Task: estimate the PW91 result for HfBaSiCl (No. 160).
Answer: density of states within about 0.2 eV of the Fermi energy 0.536 states/eV per atom and mean Fermi velocity ⟨v_F⟩ 3.987 10⁵ m/s

Task: estimate the DFT-PBE result for CSi₂ (No. 164) (+1.5% strain along the [112̄0] axis, no transverse cell relaxation).
Answer: density of states within about 0.2 eV of the Fermi energy 0.207 states/eV per atom

Q: What does DFT-r2SCAN give for PtAgMg₂ (No. 225) (at 8 gigapascals)?
A: The density of states within about 0.2 eV of the Fermi energy is 0.287 states/eV per atom.

Task: estimate the DFT-r2SCAN result for AlZrHf₂ (No. 25) (under biaxial strain of +1.6% in the (010) plane).
Answer: density of states within about 0.2 eV of the Fermi energy 0.772 states/eV per atom and mean Fermi velocity ⟨v_F⟩ 2.975 10⁵ m/s

Task: estimate the DFT (LDA) result for TaMo3N4 (P2/m) (+1.5% uniaxial strain along [001]).
Answer: density of states within about 0.2 eV of the Fermi energy 0.498 states/eV per atom

Task: estimate the rev-vdW-DF2 result for Ge2Au2Te5 (P-3m1) (on the lattice of Ge2Ga2Te5) (remark: doubtful).
Answer: density of states within about 0.2 eV of the Fermi energy 0.497 states/eV per atom

Q: What does r2SCAN+rVV10 give for PbLiN (No. 131) (at 6 gigapascals)?
A: The density of states within about 0.2 eV of the Fermi energy is 0.214 states/eV per atom.

Q: What does AM05 give for CrRuCN (No. 186) (at 7.5 gigapascals)?
A: The density of states within about 0.2 eV of the Fermi energy is 0.637 states/eV per atom.

Task: estimate the TPSS result for Ta2W3N5 (P-6m2) (+1.6% biaxial strain in the (0001) plane).
Answer: density of states within about 0.2 eV of the Fermi energy 0.379 states/eV per atom

Q: What does DFT-r2SCAN give for ordered Ta₀.₂₅Nb₀.₇₅As₀.₅P₀.₅ (No. 8) (under biaxial strain of -2% in the (001) plane)?
A: The density of states within about 0.2 eV of the Fermi energy is 0.148 states/eV per atom, the energy relative to the unstrained structure is 13.09 meV/atom and the average in-plane normal stress (+ tensile, − compressive) is -6.258 GPa.

Q: What does DFT (LDA) give for SnZn₅ (No. 155)?
A: The density of states within about 0.2 eV of the Fermi energy is 0.233 states/eV per atom.

Q: What does WC give for Au₇Ag (No. 225)?
A: The density of states within about 0.2 eV of the Fermi energy is 0.324 states/eV per atom.

Q: What does DFT-PBE give for ReMoSe₄ (No. 187)?
A: The density of states within about 0.2 eV of the Fermi energy is 0.556 states/eV per atom.

Q: What does DFT-PBE give for MoTiN₂ (No. 25) (under biaxial strain of +2% in the (100) plane) (remark: doubtful)?
A: The density of states within about 0.2 eV of the Fermi energy is 0.098 states/eV per atom.

Task: estimate the DFT-PBE result for LuReNiAl (F-43m).
Answer: density of states within about 0.2 eV of the Fermi energy 0.800 states/eV per atom

Task: estimate the DFT-PBEsol result for Sn₈AgAu (No. 21) (under biaxial strain of +0.75% in the (001) plane) (remark: doubtful).
Answer: density of states within about 0.2 eV of the Fermi energy 0.473 states/eV per atom and energy relative to the unstrained structure 0.803 meV/atom

Q: What does LAK give for AlW (No. 67)?
A: The density of states within about 0.2 eV of the Fermi energy is 0.544 states/eV per atom and the mean Fermi velocity ⟨v_F⟩ is 4.826 10⁵ m/s.

Q: What does DFT-PBE give for platinum dialuminide (No. 225) (lattice fixed to that of PtIn₂)?
A: The density of states within about 0.2 eV of the Fermi energy is 0.468 states/eV per atom, the mean Fermi velocity ⟨v_F⟩ is 9.096 10⁵ m/s, the modulus of rigidity (Hill average) is 26.57 GPa, the polycrystalline Young's modulus (Hill) is 60.89 GPa, the elastic tensor component C11 is 57.95 GPa and the elastic tensor component C12 is 14.01 GPa.

Q: What does DFT (LDA) give for AlYSc₂P₄ (No. 47) (at 5 gigapascals)?
A: The density of states within about 0.2 eV of the Fermi energy is 0.121 states/eV per atom.

Task: estimate the DFT (LDA) result for C54 titanium disilicide (under biaxial strain of +2% in the (001) plane).
Answer: density of states within about 0.2 eV of the Fermi energy 0.357 states/eV per atom and average in-plane normal stress (+ tensile, − compressive) 6.255 GPa

Q: What does DFT-r2SCAN give for Bi2RuFeO6 (R3)?
A: The density of states within about 0.2 eV of the Fermi energy is 0.515 states/eV per atom, the spin polarization around the Fermi energy is 59.45 % and the largest local spin magnetic moment μ_spin is 3.965 Bohr magnetons.

Task: estimate the DFT-PBE result for Zr3NbC4 (R-3m) (+1.2% uniaxial strain along [1-100]).
Answer: density of states within about 0.2 eV of the Fermi energy 0.272 states/eV per atom, energy relative to the unstrained structure 2.196 meV/atom and tension-positive uniaxial stress 4.814 GPa

Task: estimate the DFT (LDA) result for ordered W₀.₂₅Mo₀.₇₅N (No. 187) (uniaxial strain ∥ [11̄00]: +3%).
Answer: density of states within about 0.2 eV of the Fermi energy 0.373 states/eV per atom and tension-positive uniaxial stress 15.96 GPa

Task: estimate the BLYP result for NbTiPb₂O₆ (No. 123).
Answer: density of states within about 0.2 eV of the Fermi energy 0.272 states/eV per atom

Q: What does DFT (LDA) give for HfSnSe3Te (P3m1)?
A: The density of states within about 0.2 eV of the Fermi energy is 0.139 states/eV per atom.

Q: What does DFT-r2SCAN give for CoSn-type iron monostannide (remark: not the ground state)?
A: The density of states within about 0.2 eV of the Fermi energy is 0.469 states/eV per atom, the spin polarization around the Fermi energy is 0.04 % and the largest local spin magnetic moment μ_spin is 2.576 Bohr magnetons.
In experiments on FeSn (P6/mmm), the ordered moment is 1.5 μB (hexagonal, for Fe, neutron diffraction).

Task: estimate the DFT-PBEsol result for ordered W₀.₅Mo₀.₅PI (No. 187).
Answer: density of states within about 0.2 eV of the Fermi energy 0.615 states/eV per atom

Task: estimate the DFT-PBEsol result for InAsAl₂N₄ (No. 111).
Answer: density of states within about 0.2 eV of the Fermi energy 0.136 states/eV per atom

Q: What does DFT-PBEsol give for Co₃Ir₄Ru (No. 3) (strained +2.25% in shear between [001] and [010])?
A: The density of states within about 0.2 eV of the Fermi energy is 1.278 states/eV per atom, the spin polarization around the Fermi energy is 4.46 %, the largest local spin magnetic moment μ_spin is 1.193 Bohr magnetons, the energy relative to the unstrained structure is 4.149 meV/atom and the σ_shear is 4.649 GPa.

Task: estimate the DFT (LDA) result for ordered Sr₀.₅Ca₀.₅RuO₃ (No. 121) (at 12 gigapascals).
Answer: density of states within about 0.2 eV of the Fermi energy 0.787 states/eV per atom, spin polarization around the Fermi energy -11.46 % and largest local spin magnetic moment μ_spin 0.583 Bohr magnetons

Task: estimate the SCAN result for Hf4Si3Ge (P2/m).
Answer: density of states within about 0.2 eV of the Fermi energy 0.412 states/eV per atom

Task: estimate the DFT-PBE result for ordered Hf₀.₆Zr₀.₄C (No. 166).
Answer: density of states within about 0.2 eV of the Fermi energy 0.146 states/eV per atom